Simulation summary

Crystal  Symmetry  Functional  Result
In3AlGaPAs4  C2, monoclinic  MACE-MPA-0 (machine-learned potential)  shear modulus (Hill average) 25.93 GPa; Young's modulus (Hill average) 68.07 GPa; highest zone-centre vibration of the computed cell 360.5 cm⁻¹; energy of mixing from In3Al2PAs4 and In3Ga2PAs4 in the Imm2 structure 0.990 meV/atom; Poisson's ratio (Hill average) 0.313; Vickers hardness (empirical estimate) 3.915 GPa
Hf5PtZn4  P4/mmm, tetragonal  PET-OMat-S (machine-learned potential)  shear modulus (Hill average) 39.05 GPa; Young's modulus (Hill average) 105.9 GPa; elastic constant C11 146.4 GPa; elastic constant C12 113.2 GPa; elastic constant C13 107.9 GPa; elastic constant C33 148.9 GPa